LAK on r²SCAN geometries predicts that a Zn atom (bonded to 4 O; 2.81 Å from the defect) at interstitial H (charge -1; as a hydroxyl; nearest metals Zn at 2.4 Å, In at 2.5 Å, Zn at 2.6 Å, In at 2.6 Å and Zn at 2.8 Å) in non-crystalline In-Zn oxide of metal composition In:Zn = 1:3 (remark: such values missed their lab check; a learned potential made the glass; metals trap two of the electrons, and in HSE06 such forms are almost never as stable as charge +1; includes a lasting rearrangement of the glass; the sign means little, as η is near 1) has a quadrupole coupling C_Q of ⁶⁷Zn of -21.2 MHz. LAK on r²SCAN geometries gives a Zn atom (bonded to 4 O; 2.32 Å from the defect) at interstitial H (charge +1; as a hydroxyl; nearest metals Zn at 2.3 Å, Ga at 2.4 Å, In at 2.5 Å, In at 2.8 Å and Zn at 3.0 Å) in InGaZnO4 quenched into the amorphous state at 3 K ps⁻¹ (remark: such values missed their lab check; a learned potential made the glass; includes a lasting rearrangement of the glass; the sign means little, as η is near 1) a quadrupole coupling C_Q of ⁶⁷Zn of 24.1 MHz. DFT (r2SCAN) predicts that a Zn atom (bonded to 4 O; 3.39 Å from the defect) at an O vacancy holding two H (charge +2; as one H on metal and a hydroxyl; the missing O was bonded to 2 In and 2 Zn; nearest metals In at 2.0 Å, Zn at 2.1 Å, In at 2.7 Å, Zn at 3.3 Å and Zn at 3.4 Å) in non-crystalline In-Zn oxide of metal composition In:Zn = 2:1 (remark: such values missed their lab check; a learned potential made the glass) has a quadrupole coupling C_Q of ⁶⁷Zn of 31.6 MHz and a field-gradient asymmetry η of 0.62. DFT (r2SCAN) gives a Zn atom (bonded to 4 O and 1 H; to 4 O without the defect; 1.85 Å from the defect) at an O vacancy holding two H (charge +2; as one H on metal and a hydroxyl; the missing O was bonded to 1 In, 1 Ga and 1 Zn; nearest metals Ga at 1.8 Å, Zn at 2.1 Å, In at 2.1 Å, Ga at 3.0 Å and Zn at 3.6 Å) in amorphous phase of In-Ga-Zn-O with 2:1:1 cation stoichiometry (remark: such values missed their lab check; a learned potential made the glass; includes a lasting rearrangement of the glass) a quadrupole coupling C_Q of ⁶⁷Zn of 36.8 MHz and a field-gradient asymmetry η of 0.38. LAK on r²SCAN geometries predicts that a Zn atom (bonded to 4 O; 3.96 Å from the defect) at an O vacancy (charge 0; the missing O was bonded to 2 In, 1 Ga and 1 Zn; nearest metals Ga at 1.5 Å, In at 1.9 Å, Zn at 2.0 Å, In at 2.6 Å and Ga at 3.0 Å) in amorphous phase of In-Ga-Zn-O with 3:1:2 cation stoichiometry (remark: such values missed their lab check; a learned potential made the glass) has a quadrupole coupling C_Q of ⁶⁷Zn of 13.4 MHz. r²SCAN with semicore states predicts that a Zn atom (bonded to 4 O at 1.90 to 2.14 Å) in amorphous phase of In-Ga-Zn-O with 1:3:6 cation stoichiometry (defect-free, melt-quenched sample 4) (remark: such values missed their lab check; a learned potential made the glass) has a quadrupole coupling C_Q of ⁶⁷Zn of 28.0 MHz. LAK on r²SCAN geometries gives a Zn atom (bonded to 4 O; 3.44 Å from the defect) at interstitial H (charge -1; as H on metal; nearest metals Zn at 1.7 Å, In at 2.0 Å, In at 2.6 Å, Zn at 3.0 Å and Ga at 3.1 Å) in amorphous phase of In-Ga-Zn-O with 5:1:6 cation stoichiometry (remark: such values missed their lab check; a learned potential made the glass; usually not the lowest form at this charge) a quadrupole coupling C_Q of ⁶⁷Zn of -17.1 MHz. DFT (r2SCAN) predicts that a Zn atom (bonded to 5 O; to 4 O without the defect; 2.73 Å from the defect) at interstitial H (charge -1; as a hydroxyl; nearest metals Zn at 2.4 Å, Zn at 2.6 Å, Zn at 2.7 Å, Zn at 2.7 Å and Zn at 2.9 Å) in non-crystalline In-Zn oxide of metal composition In:Zn = 1:1 (remark: such values missed their lab check; a learned potential made the glass; it may ionize in a larger cell; metals trap two of the electrons, and in HSE06 such forms are almost never as stable as charge +1; includes a lasting rearrangement of the glass) has a quadrupole coupling C_Q of ⁶⁷Zn of 16.6 MHz and a field-gradient asymmetry η of 0.81. LAK on r²SCAN geometries gives a Zn atom (bonded to 4 O at 1.91 to 2.31 Å) in amorphous phase of In-Ga-Zn-O with 5:1:3 cation stoichiometry (defect-free, melt-quenched sample 4) (remark: such values missed their lab check; a learned potential made the glass) a quadrupole coupling C_Q of ⁶⁷Zn of 35.8 MHz. HSE06 on r²SCAN geometries gives a Zn atom (bonded to 3 O; to 4 O without the defect; 1.56 Å from the defect) at an O vacancy (charge 0; the missing O was bonded to 2 Ga and 2 Zn; nearest metals Zn at 1.6 Å, Ga at 1.6 Å, Zn at 2.2 Å, Ga at 2.3 Å and Ga at 3.2 Å) in non-crystalline Ga-Zn oxide of metal composition Ga:Zn = 5:1 (remark: such values missed their lab check; a learned potential made the glass) a quadrupole coupling C_Q of ⁶⁷Zn of -10.8 MHz. DFT (r2SCAN) gives a Zn atom (bonded to 4 O at 1.90 to 2.05 Å) in amorphous phase of In-Ga-Zn-O with 2:2:1 cation stoichiometry (defect-free, melt-quenched sample 8) (remark: such values missed their lab check; a learned potential made the glass) a quadrupole coupling C_Q of ⁶⁷Zn of 24.7 MHz and a field-gradient asymmetry η of 0.06. LAK on r²SCAN geometries predicts that a Zn atom (bonded to 4 O; 3.56 Å from the defect) at an O vacancy (charge 0; the missing O was bonded to 1 Ga and 3 Zn; nearest metals Ga at 1.4 Å, Zn at 1.7 Å, Zn at 2.0 Å, Zn at 2.2 Å and In at 2.9 Å) in amorphous phase of In-Ga-Zn-O with 1:1:2 cation stoichiometry (remark: such values missed their lab check; a learned potential made the glass) has a quadrupole coupling C_Q of ⁶⁷Zn of 11.9 MHz.